formula; symmetry; case; functional; remark; result
Ru_i in amorphous La2Hf2O7; -; EF = Eg/2 above the VBM; HSE06 on r2SCAN geometries; "not checked against measurements; a learned potential made the glass"; most stable charge state 2 e
4H-silicon carbide; P6_3mc, no. 186; vacancy–sulfur complex (V(Si)–S(C)), hk pair with h on the C sublattice and k on the Si sublattice, net magnetic moment 2 μB when the charge is 0 and 1 μB when it is -1; HSE06; "the spin is unsure; such energies were too low in their lab check"; "vertical emission energy if radiative (electron capture at charge 0) 0.98 eV; vertical photoionization energy (electron release from charge -1) 1.65 eV; vertical emission energy if radiative (hole capture at charge -1) 1.49 eV; vertical photoionization energy (hole release from charge 0) 2.16 eV"